Task: estimate the PBEsol result for TiCaSrO4 in Cmcm, no. 63 (at the lattice parameters of SrCaGeO4).
Answer: elastic Debye temperature θD 627.0 K

Task: estimate the r2SCAN+D3(BJ)-ATM result for Ge2H6O2Te in Cmcm, no. 63.
Answer: lowest optical-branch frequency at the BZ center (negative for an imaginary mode) -53.80 cm⁻¹, mean high-frequency relative permittivity 3.677 and static refractive index n(0) averaged over directions 1.917

Task: estimate the PET-OMat-S (machine-learned potential) result for Mo5W2Ta in P4/mmm, no. 123.
Answer: transverse acoustic velocity vT in polycrystalline form 2.954 km/s and elastic Debye temperature θD 388.9 K

Q: What does PBEsol give for Pb4GeSe5 in I4, no. 79?
A: The cell volume per atom is 27.2 Å³ per atom.

Q: What does r2SCAN give for Hg3Zr2Hf in I4/mmm, no. 139 (remark: doubtful: the average over energy may be far from the value at the Fermi level itself, and can even change the other way)?
A: The D(E) averaged from about 0.4 eV below to about 0.4 eV above EF is 0.666 states/eV per atom.

Task: estimate the rev-vdW-DF2 result for Sn5MgO6 in P4mm, no. 99 ((001) plane strained biaxially by +2%, remaining dimensions unchanged).
Answer: effective mass of electrons 0.42 m_e

Task: estimate the HSE06 result for Al2TlMg2 in P2/m, no. 10.
Answer: lowest optical-branch frequency at the BZ center (negative for an imaginary mode) 49.24 cm⁻¹

Q: What does HSE06 give for DyAgCu4 in F-43m (+2% biaxial strain in the (111) plane) (remark: doubtful: the cells may be in different spin or electronic states, so their differences needn't come from the stated change)?
A: The magnetization M is 0.89 μB/atom.
In the lab, unstrained DyAgCu4 (AuBe5 type, F-43m) shows a saturation moment per atom of 1.47 μB (polycrystal, 4.2 K, extrapolated to infinite field, Faraday magnetization).